With DD-r²SCAN, we obtain for N on O's site in α-Al2O3 in R-3c (net spin 1 μB at charge 0 and 0 μB at charge -1) (remark: such values missed their lab check) a vertical emission energy if radiative (electron capture at charge 0) of 4.42 eV, a vertical photoionization energy (electron release from charge -1) of 7.62 eV, a vertical emission energy if radiative (hole capture at charge -1) of 2.53 eV and a vertical photoionization energy (hole release from charge 0) of 5.73 eV.